Computed values

the gas-phase protolysis Cu(dmap)2 + HCOOH → Cu(HCOO)(dmap) + Hdmap, Hdmap: 1-dimethylamino-2-propanol, dmap: 1-dimethylamino-2-propoxide
functional: r2SCAN-D4//ωB97X-D3(BJ)
remark: the same calculation in ωB97M-V missed its lab check on transition metals' reaction enthalpies
ΔH$_{rxn}$ at 298 K: 10.6 kJ mol⁻¹

the reaction Zn(iPr-amd)(C2H5)* → Zn(iPr-amd)* + C2H5* on Co(0001), iPr-amd: N,N'-diisopropylacetamidinate
functional: optB88-vdW//rev-vdW-DF2
remark: this method puts whole depositions too far uphill
reaction energy relative to isolated adsorbed species, without coadsorbate interactions: -0.04 eV

the reaction Al(CH3)* → Al* + CH3* on Al/Rh-terminated RhAl(110) precovered with 4.0 Cl per nm², 1.01 nm² cell
functional: optB88-vdW//rev-vdW-DF2
remark: the same calculation in rev-vdW-DF2 missed its lab check on clean surfaces' barriers; the barrier may be too high, as the path starts above the reactants' lowest state
barrier height from the adsorbed reactant to the transition state: 1.78 eV
change in transition-state energy from the clean surface, with both energies relative to the gas: 0.31 eV

amorphous GeS$_{2}$ network, reaction Ge-S + H2S → Ge-SH + H-S of one molecule with one Ge-S bond, at one 2.21 Å bond picked as typical, with the attacked Ge bonded to 4 S, and the leaving S to 2 Ge at an angle of 98° to the bond, before the molecule comes
functional: r2SCAN+rVV10
remark: a learned potential made the glass
q$_{Bader}$(attacked Ge): 1.34 e
partial charge (Bader) on the leaving S: -0.70 e

the reaction Ir(acac)* + O* → Ir(CH3C(O)CHC(CH2)O)* + OH* on Ir(100), acac: acetylacetonate
functional: optB88-vdW//rev-vdW-DF2
remark: this method puts whole depositions too far uphill
reaction energy relative to isolated adsorbed species, without coadsorbate interactions: -0.52 eV

otherwise unpassivated GaSb(110) surface, reaction C2H5* + H* → C2H6(g) (recombinative desorption) at two bonded surface atoms (Ga-C2H5 and Sb-H), 1.58 nm² cell
functional: ωB97M-V//r2SCAN+rVV10
remark: not checked against measurements
ΔE to the non-interacting products (reaction energy): -0.23 eV
E$_{rxn}$, adsorbed final state, no desorption: -0.54 eV
ΔE$_{des}$ of the gaseous product: 0.31 eV

a-Al$_{2}$O$_{3}$-coated a-SiO$_{2}$, O atom (bonded to 2 Al at 1.71 to 1.72 Å with an angle of 167°; 3.3 Å from the defect's centre; 4.7 Å into the amorphous Al2O3 from the interface) at an O vacancy with added 2 H (charge +4; 2.0 Å into the amorphous Al2O3 from the interface) in a stack
functional: r2SCAN ΔSCF on HSE06 geometries
remark: atoms' shifts narrowly missed their lab check; one small model of the interface; includes a wider rearrangement of the stack; an unsure alignment; atoms move off their sites; the passivant doesn't stay bonded at the defect
O 1s core-electron binding energy shift (ΔCEBE), zeroed at the interior average of the amorphous Al$_{2}$O$_{3}$ film without the defect: 1.31 eV

rhombohedral lanthanum aluminate, Mn-on-Al substitution (MnAl), in its lowest form at each charge
functional: DD-r2SCAN
remark: rough, as the host's stress is far from linear; the supercell may bias an open shell's anisotropy; not checked against measurements
slope of the defect formation energy versus biaxial strain in the (001) plane (tensile positive) for charge state 0: -131 meV/%
strain derivative of the defect formation energy for uniaxial stress along [100] (tensile strain positive), charge state 0, minimum over defect orientations: -44 meV/%
strain derivative of the defect formation energy for uniaxial stress along [100] (tensile strain positive), charge state 0, maximum over defect orientations: -14 meV/%

monoclinic gallium oxide, C-Fe pair (CO–FeGa), charge +1, spin 2, on the Ga site with 6 O at a mean 2.00 Å and the O site with 3 Ga at a mean 1.87 Å, about Cs symmetry, nucleus: Ga with 3 O at 1.83 to 1.90 Å and 1 C at 1.99 Å, 3.32 Å from the atom with the most spin, mean of 2 alike
functional: r2SCAN on HSE06 geometries
remark: may be spin-contaminated; the isotropic part lacks core polarization; in a test radical the isotropic part was over 25% off the all-electron value
Fermi contact term for ⁶⁹Ga: 20.0 MHz
axial hyperfine coupling constant b of ⁶⁹Ga (with A∥ = a + 2b): -1.42 MHz

MgZnO2 (Pmc21) with In on 12.5% of the Zn sites (2.6×10²¹ cm⁻³), ordered alloy, periodic array of neutral dopants, at the undoped r2SCAN lattice
functional: r²SCAN
remark: not checked against measurements
mean Δa/a$_{0}$ (free cell): 0.940 %
relaxed-cell strain along a: 0.798 %
relative change in the b lattice constant if the cell were allowed to relax: 1.018 %
(c − c₀)/c₀ expected on cell optimisation: 1.005 %
linear lattice dilation per unit dopant density: 3.55 Å³
calculated band gap change due to dopant-induced lattice strain alone: -0.093 eV

NO adsorbed on single-layer WS$_{2}$ without a substrate, coverage 0.72 per nm², intact
functional: ωB97M-V//r2SCAN+rVV10
remark: not checked against measurements
adsorption energy, negative when adsorption is favourable: -0.12 eV

4H-silicon carbide, C-P pair (CSi–PSi), 4H polytype, charge 0, spin 1/2, on the quasi-cubic site of Si and the quasi-cubic site of Si, about C1 symmetry, nucleus: P with 4 C at 1.71 to 1.84 Å, part of the defect, 3.53 Å from the atom with the most spin
functional: DD-PBE0 on HSE06 geometries
remark: this charge is never the stable one; the isotropic part lacks core polarization
isotropic hfcc a(³¹P): -7.42 MHz
dipolar ³¹P hyperfine coupling T (A∥ = A$_{iso}$ + 2T): -0.50 MHz

decomposition of Ni(CH$_{2}$CHCH$_{2}$)$_{2}$* to Ni(CH$_{2}$CHCH$_{2}$)* + CH$_{2}$CHCH$_{2}$* on CH$_{3}$-covered Al/Ni-terminated NiAl(110) at 6.4 CH$_{3}$/nm², 0.94 nm² cell
functional: rev-vdW-DF2
remark: this method missed its lab check on clean surfaces' barriers; the barrier may be far too high, as the path may not begin at the reactant's lowest pose; the layer rearranges into a higher form than its reference, and a lower one may exist; it binds differently on the clean surface
change in transition-state energy from the clean surface, with both energies relative to the gas: 1.42 eV

Ho-doped m-HfO$_{2}$ (P21/c), 6.25 cat% Ho, with 1.56% compensating O vacancies, stress-free, one quasi-random Hf30Ho2O63 cell
functional: r2SCAN+rVV10
lattice angle β: 99.3 deg
volume/cation: 34.74 Å³

adsorbed CuCl on the Al/Cu-terminated (001) facet of the η2 phase of CuAl (lattice parameters a > c > b)
functional: optB88-vdW//rev-vdW-DF2
remark: the same calculation in rev-vdW-DF2 missed its lab check on binding energies
harmonic free energy of adsorption at 10 Pa and 200 °C: -2.36 eV
harmonic free energy of adsorption at 10 Pa and 300 °C: -2.12 eV
harmonic free energy of adsorption at 10 Pa and 400 °C: -1.88 eV

(100)-oriented Si (2×1 reconstruction, starting termination of one H per dimer atom, subsequent HF uptake of 1.7 nm⁻²), recoil ejection of H from the surface, kick along the outward normal to the H atom, which has 1 H-Si bond to the surface and is outermost, 1.18 nm² cell at 0 K
functional: PBEsol on r2SCAN geometries
remark: the same calculation in r2SCAN missed its lab check on differences between elements' cohesive energies
single-point removal energy of neutral H with no geometry optimization: 3.50 eV

MoSi2 (space group I4/mmm), randomly placed Mo atoms on Si sites, 5.8 per 100 lattice sites, or 9% of the Si sites, begun with parallel moments
functional: GGA-PBEsol
remark: relaxed without spin
mass per unit volume: 6.68 g/cc
ΔV/V$_{0}$ vs. the defect-free crystal with equal site count (uncertainty ≥ 0.5 percentage points): 2.3 %

In atom dissolved interstitially in amorphous Ti$_{35}$Al$_{15}$N$_{50}$, relaxed from the largest voids, mean over sites
functional: r²SCAN
remark: not checked against measurements; a learned potential made the glass
incorporation energy with respect to bulk In: 2.41 eV

amorphous oxide with a metal composition of In:Ga:Zn = 2:3:1, O atom (bonded to 1 In and 2 Ga; 2.49 Å from the defect) at an O vacancy holding one H (charge -1; as H on metal; the missing O was bonded to 2 In and 1 Ga; nearest metals In at 1.6 Å, Ga at 2.4 Å, In at 2.4 Å, Ga at 2.8 Å and Zn at 3.1 Å)
functional: HSE06 on r2SCAN geometries
remark: such values missed their lab check; a learned potential made the glass; metals trap two of the electrons, and in HSE06 such forms are almost never as stable as charge +1
¹⁷O quadrupolar coupling constant C_Q: 5.13 MHz

CuBiP$_{2}$S$_{6}$ monolayer, CuInP$_{2}$S$_{6}$ structure type, in a form with the mobile ion in the middle plane, moved towards the phosphorus, on the polar form's lattice
functional: r2SCAN+rVV10
remark: not checked against measurements
energy difference ΔE vs. the polar structure: 227.15 meV per 10-atom cell

one F atom on free-standing graphene with a six-atom hole (one ring) whose 6 rim atoms each carry one F
functional: r2SCAN+rVV10
remark: not checked against measurements; roughly relaxed, and needn't be a minimum or a saddle
energy at the narrowest point of the widest pore, relative to the free atom: 1.20 eV

Rh(CO)2 adsorbed on Rh(111) precovered with 9.9 O per nm², 1.01 nm² cell
functional: optB88-vdW//rev-vdW-DF2
remark: the same calculation in rev-vdW-DF2 missed its lab check on clean surfaces; a ligand is bound by another atom than usual; the search may have missed a lower arrangement of the layer
shift in adsorption energy vs. the clean surface (positive if weaker): 0.83 eV

SiI$_{3}$OCH$_{3}$ + HI → SiI$_{4}$ + CH$_{3}$OH (gas-phase protonolysis)
functional: PW6B95-D3(BJ)//ωB97X-D3(BJ)
ΔH$_{rxn}$ at 298 K: 33.4 kJ mol⁻¹

Nb$_{4}$N$_{3}$ (space group I4/mmm), Re diffusion via vacancies, on Nb's site, paired with a vacancy of Nb
functional: r²SCAN
remark: not checked against measurements; activation energies built on it missed their lab check
migration energy in the (001) plane: 3.75 eV
upper bound on the migration barrier for three-dimensional diffusion: 4.75 eV
maximum saddle-point energy of the dopant-moving jumps, with the lowest dopant–vacancy pair as zero: 3.75 eV

ZrO$_{2}$ in the polar orthorhombic Pca2_1 structure with Mg replacing 3.12% of the cations and O vacancies on 1.56% (compensating) and 3.12% (uncompensated) of the O sites, stress-free, one quasi-random Zr31MgO61 cell, uniform polarization reversal through the tetragonal structure
functional: r2SCAN+rVV10
mean anion displacement relative to the cations: 0.553 angstrom
path-averaged dynamical charge of the anion: -1.98 e

wurtzite GaN with Fe on 16.7% of the cation sites, stress-free, one quasi-random Ga40Fe8N48 cell
functional: r2SCAN+rVV10
remark: not checked against measurements; an electronic state is unsure
a: 3.187 angstrom
lattice constant c: 5.181 angstrom

OH-terminated amorphous SiO$_{2}$ (4.1 OH/nm²), reaction O-H* + O-GeH3* → (O)2GeH2* + H2 (later ligand exchange; following O-H* + Ge2H6 → O-GeH3* + GeH4; the grafted Ge is bonded to one O of the surface; GeH3 = germyl), 1.45 nm² cell
functional: transition-state theory on rev-vdW-DF2//r2SCAN+rVV10
remark: r2SCAN+rVV10 missed its lab check on barriers; may be largely strain; one patch of a glass that a learned potential made
log10(k/s⁻¹) at 100 °C: -13.1
log10(k/s⁻¹) at 200 °C: -7.9
log10(k/s⁻¹) at 300 °C: -4.5
log10(k/s⁻¹) at 400 °C: -2.1

Ga dangling bond (backed by three As) with Ge in place of the Ga near the interface of Al2O3 on In0.5Ga0.5As(110), 0.8 Å into the In0.5Ga0.5As from interface 2, the lower (110) face of In0.5Ga0.5As against Al2O3
functional: r²SCAN
remark: one site in one model; not checked against measurements
passivation reaction energy (negative if exothermic) exchanging atoms with Ge and α-Ga (Fermi level at mid-gap of In0.5Ga0.5As): 0.95 eV

an O vacancy near the interface of Al2O3 on In-terminated InP(001), 0.1 Å into the amorphous Al2O3 from interface 1, the upper cation-terminated (001) face of InP against Al2O3, total charge +2, reaction: H in the O vacancy + H on a nearby anion → the vacancy + H2
functional: r2SCAN + harmonic transition-state theory
remark: one path at one site in one model; the reactants have a lower arrangement; only H's modes are counted; no tunnelling; not checked against measurements
hydrogen-to-deuterium isotope effect on the forward reaction rate at 125 °C: 3.0
hydrogen-to-deuterium isotope effect on the forward reaction rate at 400 °C: 2.1

Ge3≡Ge• dangling bond near the GeO$_{2}$/Ge(001) interface, 0.9 Å into the Ge from interface 1, total charge 0, reaction: Ge-H + HCl → Ge-Cl + H2
functional: r²SCAN
remark: one path at one site in one model; not checked against measurements
barrier for the forward reaction: 1.67 eV
reverse barrier: 1.07 eV
E$_{FS}$ − E$_{IS}$: 0.60 eV

clean GaN(10-10), band of the O-H stretch of weakly hydrogen-bonded OH bonded to Ga (one mode per cell) at the reacting site after the step H2O(g) → OH* + H* (at two bonded surface atoms (bare Ga and bare N)), 1.3 nm² cell
functional: r2SCAN+rVV10
remark: not checked against measurements; the product may have lower forms
IR intensity per cell with the field normal to the surface: 1.1 km/mol

indium gallium oxide (amorphous, 1 In per 1 Ga), O atom (of a hydroxyl; neighbours Ga at 2.10 Å (which has 5 O), In at 2.19 Å (6 O), In at 2.28 Å (6 O); H at 0.975 Å; 0.98 Å from the defect) at interstitial H (charge +1; as a hydroxyl; nearest metals In at 2.5 Å, Ga at 2.7 Å, In at 2.7 Å, In at 2.8 Å and Ga at 2.9 Å), 1 eV broadening, energy scale calibrated to ZnO's measured peak
functional: LAK with a full core hole on r2SCAN geometries
remark: such values missed their lab check; a learned potential made the glass
photon energy at which the O K-edge absorption cross section first reaches 0.25 Mb: 533.86 eV
center of gravity of the O K-edge absorption from 528 to 548 eV: 539.40 eV
O K-edge absorption peak energy (single peak): 536.2 eV